Simulation summary

Q: What does r2SCAN+rVV10 give for an F atom (no bond to the surface; accepting 3 H bonds from N) of reacted ClF3 (split into ClF2 (with no bond to the surface) and F (on N)) on β-Si3N4(0001) with 6.0 NH2 and 6.0 NH per nm² (coverage 0.67 per nm²) (remark: other products may be lower)?
A: The closest H···acceptor contact distance in hydrogen bonds received from N–H groups is 1.43 Å and the Δz above the uppermost heavy atom of the adsorbate-free surface is 1.2 Å.